Simulation summary

At the r²SCAN level, Ra3CaF8 in I4/mmm shows a Bader partial charge averaged over Ra sites of 1.74 e, a Bader partial charge averaged over Ca sites of 1.73 e and a Bader partial charge averaged over F sites of -0.87 e. At the r²SCAN level, Ca3ScSe4 in P4/mmm shows an interband ε<sub>2</sub> at 3 eV of 0.27 and an interband ε<sub>2</sub> at 5 eV of 7.2. At the r²SCAN level, Ba<sub>5</sub>H<sub>2</sub>N<sub>4</sub>Pu in #38 shows an energy above the ground-state hull of 30 meV per atom, an E<sub>coh</sub> of 3.93 eV/atom, a theoretical density of 5.84 g/cc and a formation enthalpy with spin-orbit coupling of -0.841 eV/atom. At the r²SCAN level, Sc4Rh2CuGa in R-3m shows a V<sub>zz</sub>(Rh) of -0.06 ×10²¹ V/m², an EFG asymmetry parameter η at the Rh site of 0.00, a V<sub>zz</sub>(Cu) of 0.14 ×10²¹ V/m², an EFG asymmetry parameter η at the Cu site of 0.00, a size of the Cu NMR quadrupolar coupling C<sub>Q</sub> of 0.768 MHz and a highest Cu NQR frequency of 0.384 MHz. According to r2SCAN+rVV10, C10H6OS2 in P212121 has a hole effective mass along the b axis of 24 mₑ and an effective hole mass along the crystallographic c axis of 43 mₑ. According to HSE, Y6ZnTe3Se2 in C2/m has a calculated band gap E<sub>g</sub> of 0.00 eV. According to r²SCAN, ytterbium sesquioxide (Yb<sub>2</sub>O<sub>3</sub>) in #206 has a modulus of rigidity of 69.0 GPa, a Young's modulus of 180 GPa, a negative ratio of transverse to axial strain of 0.31, a theoretical density of 9.29 g/cc, a bulk modulus under hydrostatic loading of 156 GPa and an elastic anisotropy index Aᵁ of 0.08. In experiments on it, the shear modulus is 76 GPa (cubic), the Young's modulus is 188 GPa (polycrystal, 293 K, zero porosity), the Poisson's ratio is 0.284 (Mn2O3 type, polycrystal, 298 K, resonance), the density is 9170 kg/m³ and the bulk modulus is 143.5 GPa (Mn2O3 type, polycrystal, 298 K, isothermal, resonance). At the r²SCAN level, AlS<sub>2</sub>Sn in #166 shows a Bader partial charge averaged over Al sites of 2.38 e, a Bader partial charge averaged over Sn sites of 0.52 e and a Bader partial charge averaged over S sites of -1.45 e. According to r²SCAN, MnSb<sub>2</sub>Zr<sub>6</sub> in #189 has a compression modulus of 107 GPa. According to r2SCAN+rVV10, YPuI4 in P2/m has a DOS at the Fermi level (SOC included) of 0.69 per eV per atom. At the r²SCAN level, Ho6Co2Al in Immm shows a modulus of rigidity of 31.7 GPa, a Young's modulus of 80.1 GPa, a negative ratio of transverse to axial strain of 0.26, a theoretical density of 8.81 g/cc, a bulk modulus under hydrostatic loading of 56.3 GPa and an elastic anisotropy index Aᵁ of 0.04. According to r2SCAN+rVV10, GaPo<sub>2</sub>Y in #166 has a DOS at the Fermi level (SOC included) of 0.02 per eV per atom.